First-principles data

DFT-PBEsol gives MnCoS2 (R-3m) a magnetic moment of 1.10 μ_B/atom.
DFT-PBE predicts that CoNa3O3 (I-43m, cubic) (-2.25% uniaxial strain along [001]) has a magnetic moment of 0.57 μ_B/atom.
DFT-r2SCAN predicts that Ba2O6RuTa (P4/mmm, tetragonal) has a magnetic moment of 0.11 μ_B/atom.
PBE+U predicts that O8ScTl3V2 (P-3m1, trigonal) has a magnetic moment of 0.00 μ_B/atom.
DFT-PBE gives Fe8CuNi3 (P-3m1) a magnetic moment of 1.81 μ_B/atom.
DFT-r2SCAN gives Mo3ReS8 (P-6m2, hexagonal) a magnetic moment of 0.07 μ_B/atom.
DFT-PBEsol predicts that Fe6Ge6Zr (P6/mmm, hexagonal) (+2.4% biaxial strain in the (11-20) plane, other dimensions held) has a magnetic moment of 0.80 μ_B/atom.
DFT-r2SCAN predicts that Cr2F18Li6Mn (P-3m1, trigonal) has a magnetic moment of 0.26 μ_B/atom.